Simulation summary

According to r²SCAN, Ir<sub>4</sub>Ni in R-3m, No. 166 has a lattice parameter along the a axis of 2.698 Å, a length of lattice vector c of 32.30 Å, a D<sub>calc</sub> of 20.24 g/cm³, an average nearest-neighbor distance ⟨d<sub>NN</sub>⟩ of 2.620 Å and a shortest nearest-neighbor distance of 2.567 Å. According to PET-OMat-S (machine-learned potential), Co<sub>2</sub>Sb<sub>3</sub> in R-3c, No. 167 (remark: without LO-TO splitting) has a highest optical phonon frequency at Γ of 241 cm-1. According to vdW-DF2, the neutral point defect Sn<sub>Ni</sub> in Y<sub>12</sub>Ni<sub>6</sub>Sn in Im-3, No. 204 (relative to the pure elements, supercell of 38 atoms) (remark: doubtful: it includes the strain energy of another functional's geometry) has a defect formation enthalpy ΔH<sub>f</sub> of 1.25 eV. At the r²SCAN level, Sc<sub>2</sub>Ni<sub>3</sub>Sn<sub>2</sub> in R3m, No. 160 shows a lattice parameter along the a axis of 4.362 Å and a length of lattice vector c of 21.29 Å.